- monoclinic HfO2(001) hydroxylated to 7.6 bridged OH groups/nm², N atom (in C6H18HfN3; bonded to 2 C and Hf, and to Hf of the surface) of the adsorbed product of the step O-H* + Hf(NMe2)4 → O-Hf(NMe2)3* + HNMe2, at a coverage of 0.95/nm²: HSE06 ΔSCF on r2SCAN+rVV10 geometries (remark: its lab check passed, but had no case like this; the product may have lower forms) N 1s binding energy (referenced to the vacuum level of the adsorbate-free surface, calibrated to one measured line) 403.07 eV
- bare GaN(10-10), N atom (in C6H18HfN3; bonded to 2 C and Hf, and to Ga of the surface; one of 2 alike) of the adsorbed product of the step Hf(NMe2)4 → Hf(NMe2)3* + NMe2*, coverage 1.01 per nm²: r2SCAN ΔSCF on r2SCAN+rVV10 geometries (remark: its lab check passed, but had no case like this; the product may have lower forms) N 1s binding energy (referenced to the vacuum level of the adsorbate-free surface, calibrated to one measured line) 403.98 eV, nitrogen 1s core-electron binding energy shift (ΔCEBE) from the same level in the substrate 2.19 eV, initial-state component of the N 1s binding energy shift with respect to the substrate line 1.36 eV, final-state contribution to the N 1s core-level shift relative to the substrate peak 0.83 eV
- α-cristobalite SiO2(101) slab carrying 4.9 NH2 per nm² of surface, surface N atom (bonded to 2 H and Si, and to Hf of the adsorbate; 0.1 Å below the adsorbate-free surface's top heavy atom; one of 2 alike) beside the adsorbed product of the step N-H* + HfCl4 → N-HfCl3* + HCl, at a coverage of 0.61/nm²: r2SCAN ΔSCF on r2SCAN+rVV10 geometries (remark: its lab check passed, but had no case like this; one of several forms of this termination; the surface is metastable, as it has a lower form; the product may have lower forms) N 1s binding energy (referenced to the vacuum level of the adsorbate-free surface, calibrated to one measured line) 403.22 eV
- NH2- and NH-covered beta-phase Si3N4(10-10) (4.5 and 4.5 per nm², respectively), surface N atom (bonded to 2 H and Si; accepting an H bond from N, donating an H bond to N; level with the surface's top heavy atom; one of 6 alike): r2SCAN ΔSCF on r2SCAN+rVV10 geometries (remark: its lab check passed, but had no case like this) N 1s core ionization energy (vacuum-level reference, calibrated using one measured peak) 402.44 eV, nitrogen 1s core-electron binding energy shift (ΔCEBE) from the same level in the substrate 1.09 eV, initial-state component of the N 1s binding energy shift with respect to the substrate line 0.15 eV, final-state contribution to the N 1s core-level shift relative to the substrate peak 0.94 eV
- bare AlN(10-10), surface N atom (bonded to 2 Al, and to W of the adsorbate; 0.2 Å above the adsorbate-free surface's top heavy atom; one of 2 alike) beside reacted WF6 (split into F4W (on Al and N) and 2 × F (on Al)), coverage 1.08 per nm²: r2SCAN ΔSCF on r2SCAN+rVV10 geometries (remark: its lab check passed, but had no case like this; other products may be lower) N 1s binding energy (referenced to the vacuum level of the adsorbate-free surface, calibrated to one measured line) 401.89 eV, nitrogen 1s core-electron binding energy shift (ΔCEBE) from the same level in the substrate 0.78 eV, initial-state component of the N 1s binding energy shift with respect to the substrate line 0.98 eV, final-state contribution to the N 1s core-level shift relative to the substrate peak -0.20 eV
- adsorbate-free Ir (111) facet, N atom (in C2H6NSi; bonded to 2 C and Si) of reacted SiH3(NMe2) (split into C2H6NSi (on Ir) and 3 × H (on Ir)), at a coverage of 0.98/nm²: PBEsol ΔSCF on r2SCAN+rVV10 geometries (remark: its lab check passed, but had no case like this; other products may be lower) N 1s binding energy (referenced to the Fermi level, calibrated to one measured line) 398.74 eV
- Ru(0001) slab with an ordered (2×2) overlayer of O adatoms in threefold hcp positions (¼ monolayer), N atom (in C2H6N; bonded to 2 C, and to 2 Ru of the surface) of the adsorbed product of the step SiMe3(NMe2) → SiMe3* + NMe2*, at a coverage of 0.99/nm²: RPBE ΔSCF on r2SCAN+rVV10 geometries (remark: its lab check passed, but had no case like this; the product may have lower forms) N 1s binding energy (referenced to the Fermi level, calibrated to one measured line) 398.47 eV
- monoclinic ZrO2(-111) hydroxylated to 4.5 bridged OH groups/nm², N atom (in C4H13N2OZr; bonded to 2 C and Zr) of the adsorbed product of the step O-Zr(NMe2)3* + H2O → O-Zr(NMe2)2(OH)* + HNMe2 (earlier: Zr(NMe2)4 binds at O-H and loses NMe2 as HNMe2), at a coverage of 0.75/nm²: PBEsol ΔSCF on r2SCAN+rVV10 geometries (remark: its lab check passed, but had no case like this; the product may have lower forms) N 1s binding energy (referenced to the vacuum level of the adsorbate-free surface, calibrated to one measured line) 402.56 eV
- bare CoSi2(111), ending in a Si-Co-Si trilayer, N atom (bonded to 2 C and Si, and to Si of the surface; one of 2 alike) of intact adsorbed SiH2(NMe2)2, coverage 0.91 per nm²: RPBE ΔSCF on r2SCAN+rVV10 geometries (remark: its lab check passed, but had no case like this; partly dissociated, with a bond stretched by over 18%) N 1s binding energy (referenced to the Fermi level, calibrated to one measured line) 398.73 eV
- a-Al2O3 (7.2 F/nm²), N atom (bonded to 2 C, and to Al of the surface) of intact adsorbed pyridine, at a coverage of 0.90/nm²: PBEsol ΔSCF on r2SCAN+rVV10 geometries (remark: its lab check passed, but had no case like this; one small patch, and a learned potential made the glass; the surface is metastable, as it has a lower form) N 1s binding energy (referenced to the vacuum level of the adsorbate-free surface, calibrated to one measured line) 406.79 eV
- bare Si(100), with buckled dimers (p(2×2)), N atom (bonded to 2 C and Hf) of intact adsorbed HfCp(NMe2)3, coverage 0.85 per nm²: PBEsol ΔSCF on r2SCAN+rVV10 geometries (remark: its lab check passed, but had no case like this; partly dissociated, with a bond stretched by over 18%) N 1s binding energy (referenced to the vacuum level of the adsorbate-free surface, calibrated to one measured line) 403.45 eV
- bare amorphous InGaZnO4, N atom (bonded to 2 C and Zr) of intact adsorbed Zr(NMe2)4, coverage 0.86 per nm²: r2SCAN ΔSCF on r2SCAN+rVV10 geometries (remark: its lab check passed, but had no case like this; one small patch, and a learned potential made the glass; partly dissociated, with a bond stretched by over 18%) N 1s binding energy (referenced to the vacuum level of the adsorbate-free surface, calibrated to one measured line) 403.67 eV
- bare cubic TaN(100), distorted, N atom (bonded to 2 C, and to Ta of the surface) of intact adsorbed pyridine, coverage 0.65 per nm²: PBEsol ΔSCF on r2SCAN+rVV10 geometries (remark: its lab check passed, but had no case like this; the thin slab distorts; the surface is metastable, as it has a lower form; the slab is probably too thin, so it may be 0.4 eV off) N 1s binding energy (referenced to the Fermi level, calibrated to one measured line) 398.40 eV, nitrogen 1s core-electron binding energy shift (ΔCEBE) from the same level in the substrate -0.24 eV
- bare TiN(100) surface, surface N atom (bonded to 5 Ti, and to Hf of the adsorbate; 0.2 Å above the adsorbate-free surface's top heavy atom) beside intact adsorbed HfBr4, at a coverage of 0.86/nm²: PBEsol ΔSCF on r2SCAN+rVV10 geometries (remark: its lab check passed, but had no case like this) N 1s binding energy (referenced to the Fermi level, calibrated to one measured line) 397.87 eV, nitrogen 1s core-electron binding energy shift (ΔCEBE) from the same level in the substrate 0.44 eV
- TaN(001)/amorphous Al2O3/TaN(001) with an excess of 4.8 O atoms nm⁻², N atom (bonded to 6 Ta at 2.17 to 2.27 Å; 4.4 Å into the electrode from the electrode's outer plane) in a stack: LAK ΔSCF on r2SCAN geometries (remark: atoms' shifts narrowly missed their lab check; one small model of the interface; the stack has a lower, rebuilt form) N 1s binding energy relative to the Fermi level, calibrated to one measured line 398.09 eV, shift in N 1s binding energy from its average over the electrode's interior nitrogen atoms -0.01 eV
- dimerized (100) surface of Si0.5Ge0.5 with (2×1) periodicity and one hydrogen atom adsorbed on each dimer atom, N atom (in C9H24HfN3; bonded to 2 C and Hf; one of 3 alike) of the adsorbed product of the step Si-H* + Hf(NEtMe)4 → Si-Hf(NEtMe)3* + HNEtMe, at a coverage of 0.82/nm²: HSE06 ΔSCF on r2SCAN+rVV10 geometries (remark: its lab check passed, but had no case like this; one random arrangement of the alloy; the product may have lower forms) N 1s binding energy (referenced to the vacuum level of the adsorbate-free surface, calibrated to one measured line) 402.71 eV
- adsorbate-free Rh (111) facet, N atom (bonded to 2 N, and to Rh of the surface) of intact adsorbed benzotriazole, at a coverage of 1.01/nm²: RPBE ΔSCF on r2SCAN+rVV10 geometries (remark: its lab check passed, but had no case like this) N 1s binding energy (referenced to the Fermi level, calibrated to one measured line) 399.17 eV
- Mo(110)-(2×1) with 0.5 ML of O in threefold hollow sites, N atom (in C2H6N; bonded to 2 C, and to 2 Mo of the surface) of reacted HfCp(NMe2)3 (split into C9H17HfN2 (on Mo and O) and C2H6N (on Mo)), at a coverage of 0.89/nm²: r2SCAN ΔSCF on r2SCAN+rVV10 geometries (remark: its lab check passed, but had no case like this; other products may be lower) N 1s binding energy (referenced to the Fermi level, calibrated to one measured line) 398.33 eV
- gaseous N,N'-di-tert-butylacetamidine (HtBu-amd), N atom (bonded to 2 C), single molecule in vacuum: RPBE ΔSCF on r2SCAN+rVV10 geometries N 1s core ionization energy (vacuum-level reference, calibrated using one measured peak) 402.47 eV, N 1s CLS relative to N coordinated to 3 H in an isolated NH3 molecule -3.05 eV
- gaseous (3-aminopropyl)triethoxysilane (APTES), N atom (bonded to 2 H and C), single molecule in vacuum: HSE06 ΔSCF on r2SCAN+rVV10 geometries N 1s core ionization energy (vacuum-level reference, calibrated using one measured peak) 404.56 eV, N 1s CLS relative to N coordinated to 3 H in an isolated NH3 molecule -0.96 eV
- bare hexagonal La2O3(0001), N atom (in C6H18HfN3; bonded to 2 C and Hf, and to La of the surface) of the adsorbed product of the step Hf(NMe2)4 → Hf(NMe2)3* + NMe2*, coverage 0.83 per nm²: HSE06 ΔSCF on r2SCAN+rVV10 geometries (remark: its lab check passed, but had no case like this; the product may have lower forms; a little less sure, as it converged slowly) N 1s binding energy (referenced to the vacuum level of the adsorbate-free surface, calibrated to one measured line) 402.14 eV
- bare ZrN(100) surface: r2SCAN ΔSCF on r2SCAN+rVV10 geometries (remark: its lab check passed, but had no case like this) EB(N 1s) in the bulk (interior line, EF = 0, calibrated to one experimental peak) 397.30 eV
- bare NiAl(110), N atom (bonded to 2 H and C, and to Al of the surface) of intact adsorbed tBuNH2, coverage 1.08 per nm²: r2SCAN ΔSCF on r2SCAN+rVV10 geometries (remark: its lab check passed, but had no case like this) N 1s binding energy (referenced to the Fermi level, calibrated to one measured line) 399.86 eV
- bare RuAl(110) surface, N atom (bonded to 2 C and Si, and to Ru of the surface; one of 2 alike) of intact adsorbed SiH(NMe2)3, at a coverage of 1.00/nm²: RPBE ΔSCF on r2SCAN+rVV10 geometries (remark: its lab check passed, but had no case like this; at best metastable, as a reacted form is lower; the hole is probably overscreened in this small cell) N 1s binding energy (referenced to the Fermi level, calibrated to one measured line) 399.72 eV
- a-Al2O3/a-InGaZnO4 stack, added N atom (bonded to 1 Ga at 1.89 Å, 1 Zn at 1.95 Å and 2 In at 2.14 to 2.24 Å; 2.5 Å into the amorphous InGaZnO4 from the interface) at an O vacancy with added N (charge -1; 2.5 Å into the amorphous InGaZnO4 from the interface) in a stack: HSE06 ΔSCF (remark: atoms' shifts narrowly missed their lab check; one small model of the interface; includes a wider rearrangement of the stack) N 1s core level to amorphous InGaZnO4 VBM energy separation (calibrated to one measured peak) 394.07 eV
- bare Co(0001), N atom (bonded to H and 2 C, and to Co of the surface) of intact adsorbed pyrrole, coverage 1.19 per nm²: r2SCAN ΔSCF on r2SCAN+rVV10 geometries (remark: its lab check passed, but had no case like this) N 1s binding energy (referenced to the Fermi level, calibrated to one measured line) 400.04 eV
- bare Cu(100), N atom (in C2H6N; bonded to 2 C, and to 2 Cu of the surface) of the adsorbed product of the step SiMe3(NMe2) → SiMe3* + NMe2*, coverage 0.99 per nm²: r2SCAN ΔSCF on r2SCAN+rVV10 geometries (remark: its lab check passed, but had no case like this; the product may have lower forms) N 1s binding energy (referenced to the Fermi level, calibrated to one measured line) 397.73 eV
- OH-covered 4H-SiC (0001) face (one OH per topmost silicon atom), N atom (in C8H26N4Zr; bonded to 2 C and Zr; one of 2 alike) of reacted Zr(NMe2)4 (turned into C8H26N4Zr (with H2 from the slab, on O)), at a coverage of 1.02/nm²: PBEsol ΔSCF on r2SCAN+rVV10 geometries (remark: its lab check passed, but had no case like this; an idealized termination; other products may be lower) N 1s binding energy (referenced to the vacuum level of the adsorbate-free surface, calibrated to one measured line) 402.58 eV